- ZrTaV2Ge2 (P4mm), neutral Ge vacancy (Vac_Ge) (next to 4 Ta, 4 V and 1 Zr), 24-atom supercell, referenced to the pure elements: PET-OMAD-S (machine-learned potential) energy of formation 3.9 eV
- SrRuCoO6 (P312), neutral Ru interstitial, 27-atom cell, from the pure elements: AM05 (remark: doubtful: it includes the strain energy of another functional's geometry) energy of formation -1.0 eV
- In2Al2AsSb3 (P-4m2), neutral Al vacancy (V_Al), 32-atom supercell, referenced to the pure elements: PBEsol energy of formation 2.5 eV
- Mn13Si3 (Pm-3m), neutral Mn vacancy (V_Mn) (site 1 of 4), 32-site supercell, μ_Si at the Si-rich limit: r2SCAN (remark: doubtful: it includes the strain energy of another functional's geometry) energy of formation 1.4 eV
- WMoCrC3 (P3m1), neutral Cr vacancy (V_Cr), 24-atom supercell, referenced to the pure elements: PET-OMat-S (machine-learned potential) energy of formation 5.4 eV
- La4IrSe2S (P2/m), neutral S-on-Se antisite defect (S_Se) (site 2 of 2), 32-atom supercell, referenced to the pure elements: r²SCAN+D3(BJ)-ATM energy of formation -0.3 eV
- GeSiC3 (Cm), neutral C vacancy (site 3 of 6), 30-atom cell, from the pure elements: PBEsol energy of formation -1.0 eV
- BiSb2GaTe6 (Cm), neutral Sb vacancy (V_Sb) (site 2 of 2), 30-atom supercell, referenced to the pure elements: HSE06 (remark: doubtful: it includes the strain energy of another functional's geometry) energy of formation 1.8 eV
- Sc6BSe5 (C2/m), neutral Se self-interstitial (Se_i), 36-atom supercell, referenced to the pure elements: HSE06 (remark: doubtful: it includes the strain energy of another functional's geometry) energy of formation 2.1 eV
- LaBSiO5 (P31), neutral Si self-interstitial (Si_i), 24-atom supercell, referenced to the pure elements: PBEsol energy of formation 4.9 eV
- KCr3O8 (P-1), neutral Cr vacancy (V_Cr) (6-fold site), 36-atom supercell, referenced to the pure elements: PBEsol (remark: doubtful: it relaxed to a cell whose proportions differ from the given one's by over 8%) energy of formation 6.7 eV
- NbW2Mo2S10, neutral S vacancy (V_S) (next to 2 Mo and 1 W) in a sheet, 30-atom supercell, referenced to the pure elements: SevenNet-l3i5 (machine-learned potential) energy of formation 2.4 eV
- Ta3NbP4 (Pmm2), neutral P vacancy (V_P) (site 1 of 4), 32-atom supercell, referenced to the pure elements: r2SCAN energy of formation 4.5 eV
- ScAuIn (P-62m), neutral Au vacancy (V_Au) (next to 6 In and 3 Sc), 27-atom supercell, referenced to the pure elements: SevenNet-l3i5 (machine-learned potential) energy of formation 0.7 eV
- ThOsSi3 (I4mm), neutral Os vacancy (V_Os), 25-atom supercell, referenced to the pure elements: r²SCAN-L (remark: doubtful: it includes the strain energy of another functional's geometry) energy of formation 2.8 eV
- Cd3Zn5Se8 (Pmm2), neutral Zn vacancy (V_Zn) (site 5 of 5), 32-atom supercell, referenced to the pure elements: r2SCAN energy of formation 3.8 eV